Simulation summary

Calculations on melt-quenched amorphous (Al2O3)0.71(Na2O)0.29 with r²SCAN+rVV10 (remark: a learned potential made the glass) yield a vibrational specific heat (harmonic, T = 500 K) of 1.04 J g⁻¹ K⁻¹ and a vibrational specific heat (harmonic, T = 600 K) of 1.09 J g⁻¹ K⁻¹. With r²SCAN+rVV10, we obtain for a-Bi₂O₃–HfO₂–Ta₂O₅ (46.8 mol% Bi₂O₃, 38.7 mol% HfO₂, 14.5 mol% Ta₂O₅) (remark: a learned potential made the glass) a vibrational specific heat (harmonic, T = 500 K) of 0.283 J g⁻¹ K⁻¹ and a vibrational specific heat (harmonic, T = 600 K) of 0.291 J g⁻¹ K⁻¹. With DFT-r2SCAN, we obtain for a-Co41Ta20Fe15B24 (remark: a learned potential made the glass) a vibrational specific heat (harmonic, T = 500 K) of 0.327 J g⁻¹ K⁻¹ and a vibrational specific heat (harmonic, T = 600 K) of 0.333 J g⁻¹ K⁻¹. Calculations on amorphous C at 3.464 g/cm³ with r²SCAN+rVV10 (remark: a learned potential made the glass; the glass is under strong stress) yield a vibrational specific heat (harmonic, T = 100 K) of 0.0288 J g⁻¹ K⁻¹, a vibrational specific heat (harmonic, T = 150 K) of 0.105 J g⁻¹ K⁻¹, a vibrational specific heat (harmonic, T = 200 K) of 0.230 J g⁻¹ K⁻¹, a vibrational specific heat (harmonic, T = 250 K) of 0.388 J g⁻¹ K⁻¹, a vibrational specific heat (harmonic, T = 300 K) of 0.558 J g⁻¹ K⁻¹ and a vibrational specific heat (harmonic, T = 400 K) of 0.884 J g⁻¹ K⁻¹.